r2SCAN+rVV10 predicts that BaMgF<sub>4</sub> in Cmc2<sub>1</sub>, no. 36 has a net magnetic moment of 0.0 μB/atom.